HSE06, as a correction to r2SCAN+rVV10 run on BaSrZnP2 (Cmc21), (130) surface finished: ionisation energy (IE) of the most stable crystal face calculated with HSE06 = 2.90 eV, electron affinity (EA) from the HSE06 hybrid functional = 1.61 eV
HSE06, as a correction to r2SCAN+rVV10 run on Pt4Te3Br4 (P-1), (011) surface finished: ionisation energy (IE) of the most stable crystal face calculated with HSE06 = 6.06 eV, electron affinity (EA) from the HSE06 hybrid functional = 4.84 eV
HSE06, as a correction to r2SCAN+rVV10 run on GeSiSe3 (C2/m), (001) surface finished: ionisation energy (IE) of the most stable crystal face calculated with HSE06 = 5.39 eV, electron affinity (EA) from the HSE06 hybrid functional = 3.93 eV
HSE06, as a correction to r2SCAN+rVV10 run on orthorhombic Cd1 Cu2 S4 Si1(010) surface (No. 31) finished: ionisation energy (IE) of the most stable crystal face calculated with HSE06 = 5.90 eV, electron affinity (EA) from the HSE06 hybrid functional = 3.40 eV
HSE06, as a correction to r2SCAN+rVV10 run on Cd2Zn2TeSe3 (C2), (11-1) surface finished: ionisation energy (IE) of the most stable crystal face calculated with HSE06 = 6.02 eV, electron affinity (EA) from the HSE06 hybrid functional = 4.17 eV
HSE06, as a correction to r2SCAN+rVV10 run on monoclinic In2 Li2 Se6 Si1(010) surface (No. 9) finished: ionisation energy (IE) of the most stable crystal face calculated with HSE06 = 6.80 eV, electron affinity (EA) from the HSE06 hybrid functional = 4.34 eV
HSE06, as a correction to r2SCAN+rVV10 run on CuAlTeSe (Cc), (010) surface finished: ionisation energy (IE) of the most stable crystal face calculated with HSE06 = 5.72 eV, electron affinity (EA) from the HSE06 hybrid functional = 3.31 eV
HSE06, as a correction to r2SCAN+rVV10 run on monoclinic Cd1 Mg2 S3(10-1) surface (No. 12) finished: ionisation energy (IE) of the most stable crystal face calculated with HSE06 = 5.67 eV, electron affinity (EA) from the HSE06 hybrid functional = 3.00 eV
HSE06, as a correction to r2SCAN+rVV10 run on BaGa2GeS6 (P1), (21-3) surface (remark: from the mean of two faces 0.3 eV apart; a learned potential puts a cut that couldn't be used 0.18 J/m² lower) finished: ionisation energy (IE) of the most stable crystal face calculated with HSE06 = 7.05 eV, electron affinity (EA) from the HSE06 hybrid functional = 3.28 eV
HSE06, as a correction to r2SCAN+rVV10 run on CdZn4O5 (Cmc21), (310) surface finished: ionisation energy (IE) of the most stable crystal face calculated with HSE06 = 6.77 eV, electron affinity (EA) from the HSE06 hybrid functional = 4.63 eV
HSE06, as a correction to r2SCAN+rVV10 run on pyrite-type GeN2(100) surface finished: ionisation energy (IE) of the most stable crystal face calculated with HSE06 = 6.12 eV, electron affinity (EA) from the HSE06 hybrid functional = 2.19 eV
HSE06, as a correction to r2SCAN+rVV10 run on orthorhombic Ga1 O6 Y3(110) surface (No. 36) finished: ionisation energy (IE) of the most stable crystal face calculated with HSE06 = 6.24 eV, electron affinity (EA) from the HSE06 hybrid functional = 0.80 eV